α-cristobalite SiO2(101) with 4.9 single silanols per nm², etch step (*O)SiF2(CH3) + HF(g) + NH3(g) → *OH + NH3(g) + SiF3(CH3)(g) (HF breaking the last Si-O back bond, with NH3 as the proton's relay), 1.63 nm² cell by r2SCAN+rVV10 (remark: the saddle covers only a later part of the step; charges from the smooth valence density) → transition-state Bader charge q of the reacting oxygen atom -1.52 e, transition-state Bader charge q of the reacting silicon atom 3.14 e, transition-state Bader charge q of the reacting fluorine atom -0.85 e, transition-state Bader charge q of the reacting nitrogen atom -1.30 e